DFT results

1. BaSr₂As₂ (No. 164): r2SCAN0 (remark: doubtful: the cell and its end members may not have kept one structure) ΔE_mix vs. P-3m1 Sr₃As₂ and P-3m1 Ba₃As₂ -34.50 meV/atom